First-principles data

SiSb₂Te₄ [R-3m], nanosheet, 2 layers; optPBE-vdW; CBM depth below vacuum 4.4 eV